First-principles data

Formula & Symmetry & Method & Remark & Bulk over shear modulus & Longitudinal sound speed [km/s] & Transverse sound speed [km/s] & Mean sound speed [km/s] & Debye temperature [K] & Minimum lattice thermal conductivity [W/(m K)] \\
\hline
Ni2PtSe4 & P-1 & r²SCAN & metallic, and in good metals electrons carry most of the heat & 2.36 & 4.06 & 2.11 & 2.36 & 267 & 0.66 \\
Ti2IrB2 & P4/mbm & r²SCAN & metallic, and in good metals electrons carry most of the heat & 1.33 & 7.49 & 4.58 & 5.06 & 676 & 1.9 \\
LaYTe2 & R-3m & r²SCAN+rVV10 & metallic, and in good metals electrons carry most of the heat & 2.62 & 3.89 & 1.96 & 2.20 & 208 & 0.44 \\
LaIr3P & I4mm & r²SCAN & metallic, and in good metals electrons carry most of the heat & 2.62 & 4.69 & 2.36 & 2.64 & 303 & 0.78 \\
Ca3Ag3Zn2 & Cmcm & r²SCAN & metallic, and in good metals electrons carry most of the heat & 2.58 & 3.80 & 1.92 & 2.15 & 225 & 0.52 \\
Cs5S2F & C2/c & r²SCAN+rVV10 & - & 2.58 & 2.48 & 1.25 & 1.40 & 126 & 0.25 \\
Mo3S4 & R-3 & r²SCAN & - & 2.42 & 4.63 & 2.39 & 2.68 & 297 & 0.73 \\
Hf3Ru4Ga & Pmmm & r²SCAN & metallic, and in good metals electrons carry most of the heat & 2.14 & 5.13 & 2.75 & 3.07 & 363 & 0.93 \\